First-principles data

Ti2SnAs in P-6m2 | DFT (PBEsol) | V/N: 18 Å3/atom
TbOBr in R-3m, #166 | r2SCAN+rVV10 | heat of formation: -3.3 eV atom⁻¹
Mg5TaO3N3 in Cm, #8, gap: HSE06, wavelength: 1550, thickness: 500 | r2SCAN+rVV10 with independent particles and HSE06's gap, at long wavelengths | static refractive index in the independent-particle approximation: 2.28 | independent-particle birefringence Δn in the long-wavelength limit: 0.219
alpha-UO3 in P-3m1, #164 | r2SCAN+D4 | heat of formation: -3.2 eV atom⁻¹ [experimental value: UO3 (orthorhombic): formation enthalpy -1223.8 kJ/mol (298 K)]
ordered Hg0.25Zn0.75Se in P-43m, #215 | hybrid DFT (HSE06) | theoretical band-gap energy: 1.6 eV
YInSe2 in R-3m, #166 | r2SCAN+rVV10 | hole effective mass in the heaviest direction: 0.38 m_0 | energy separation between the highest and second-highest valence bands at the VBM k-point: 1.70 eV | smallest splitting between the lowest and next conduction bands near the conduction band minimum: 0.04 eV | minimum VB1–VB2 splitting over states near the VBM: 1.61 eV
WO3 in Cc | DFT (r2SCAN) (remark: without LO-TO splitting) | highest optical phonon frequency at Γ: 1005 cm^-1
La2H5 in P4/nmm, #129 | r2SCAN+rVV10 | total magnetic moment per atom: 0.0 μB/atom
ordered Cs0.5K2Li0.5Sb in P63/mmc, #194 | r2SCAN+rVV10 | total magnetic moment per atom: 0.0 μB/atom
Na2AuBi in Cmcm | DFT (r2SCAN) | V/N: 27 Å3/atom
CaGeP2S6 in R3, #146 | r2SCAN+rVV10 | theoretical density: 2.65 g/cc | signed distance to the hull of all other phases (positive above): 66 meV atom⁻¹ | atomization energy per atom: 3.90 eV atom⁻¹
Li2(BF4)(BH4) in I-42d, #122 | DFT (r2SCAN) | total magnetic moment per atom: 0.0 μB/atom
Li2PtSe2 in Cmc21, #36 | hybrid DFT (HSE06) | theoretical band-gap energy: 1.5 eV
ThAgSnH in P3m1, #156 | r2SCAN+rVV10 | heat of formation: -0.4 eV atom⁻¹
Ti2PdN in P63/mmc, #194 | DFT (r2SCAN) | theoretical density: 7.09 g/cc | signed distance to the hull of all other phases (positive above): 53 meV atom⁻¹ | atomization energy per atom: 5.81 eV atom⁻¹ | Fermi-level density of states: 0.78 per eV per atom
GaRhO3 in R-3, #148 | DFT (r2SCAN) | electron Fröhlich coupling constant α: 1.03 | large-polaron binding energy Ep (electrons): 69.0 meV | Fröhlich αh: 2.62 | large-polaron binding energy Ep (holes): 179.9 meV | ⟨ħω_LO⟩: 66 meV | optical dielectric constant entering the Fröhlich polaron model: 6.71